O5 Sr1 V2 in #11, neutral vanadium vacancy, 32-atom simulation cell
functional: PBEsol
remark: doubtful: it relaxed to a cell whose proportions differ from the given one's by over 8%
total spin magnetic moment of the cell: 3 Bohr magnetons
maximum site-projected spin moment: 0.782 Bohr magnetons

O5 Y2 Zr1 in #15, neutral Zr vacancy, 32-atom simulation cell
functional: r2SCAN+D3(BJ)-ATM
remark: doubtful: the cell, or its vacuum, may be too small for this result
total spin magnetic moment of the cell: 2 Bohr magnetons
maximum site-projected spin moment: 0.714 Bohr magnetons

ordered MgS₀.₂₅Te₀.₇₅ in #31, substitutional Au impurity at the Mg site (site 3 of 3), 1 out of 16
functional: rev-vdW-DF2
total spin magnetic moment of the cell: 0.998 Bohr magnetons
maximum site-projected spin moment: 0.187 Bohr magnetons

In1 O3 Y1 in #185, substitutional Pb impurity at the Y site (site 2 of 2), 1 out of 6
functional: MS2
total spin magnetic moment of the cell: 0.963 Bohr magnetons
maximum site-projected spin moment: 0.248 Bohr magnetons

Br6 Cs1 Sb1 Sr1 in #149, neutral Sb-on-Br antisite, 27-atom simulation cell
functional: vdW-DF-cx
total spin magnetic moment of the cell: 2 Bohr magnetons
maximum site-projected spin moment: 1.680 Bohr magnetons

ordered Sc₀.₅Al₀.₅N in #160, neutral Sc vacancy (site 1 of 2), 32-atom simulation cell
functional: PBEsol
total spin magnetic moment of the cell: 1 Bohr magnetons
maximum site-projected spin moment: 0.564 Bohr magnetons

UAl3 in Pm-3m, Si substituting for Al, 1 in 24
functional: HSE06
remark: not the ground state; doubtful
total spin magnetic moment of the cell: 23.61 Bohr magnetons

LaTiP2O8 in C2, N substituting for O (site 4 of 4), 1 in 32
functional: r2SCAN+rVV10
total spin magnetic moment of the cell: 3 Bohr magnetons
maximum site-projected spin moment: 0.741 Bohr magnetons

Br1 H1 S1 Zr1, neutral S-on-Br antisite in a sheet, 48-atom simulation cell
functional: HISS
total spin magnetic moment of the cell: 1 Bohr magnetons
maximum site-projected spin moment: 0.061 Bohr magnetons

Zn2SiO4 in I-42d, Pt substituting for Zn, 1 in 8
functional: PBEsol
total spin magnetic moment of the cell: 2 Bohr magnetons

Cl6 Rb1 Ru1 in #166, substitutional O impurity at the Cl site, 1 out of 24
functional: r2SCAN+D3(BJ)-ATM
total spin magnetic moment of the cell: 3 Bohr magnetons
maximum site-projected spin moment: 1.870 Bohr magnetons

zircon-type LuVO₄ in #141, substitutional Er impurity at the Lu site, 1 out of 6
functional: PBEsol
total spin magnetic moment of the cell: 3 Bohr magnetons
maximum site-projected spin moment: 2.897 Bohr magnetons

chalcopyrite-type ZnSnSb₂, substitutional Cr impurity at the Sn site, 1 out of 8
functional: LDA
remark: doubtful: the run may have ended in a false, metastable or unconverged electronic or spin state
total spin magnetic moment of the cell: 0.000 Bohr magnetons
maximum site-projected spin moment: 0.000 Bohr magnetons

Ag1 Al1 Te2 in #122, substitutional Fe impurity at the Al site, with 10% iron
functional: r2SCAN+rVV10
total spin magnetic moment of the cell: 5 Bohr magnetons
maximum site-projected spin moment: 3.619 Bohr magnetons

Pb7 Se4 Te3 in #8, neutral Se-on-Pb antisite (site 2 of 7), 42-atom simulation cell
functional: PBEsol
total spin magnetic moment of the cell: 1.959 Bohr magnetons
maximum site-projected spin moment: 0.536 Bohr magnetons

Br6 In1 K1 Sr2 in #146, neutral K-on-Sr antisite (site 2 of 2), 30-atom simulation cell
functional: AM05
total spin magnetic moment of the cell: 0.997 Bohr magnetons
maximum site-projected spin moment: 0.341 Bohr magnetons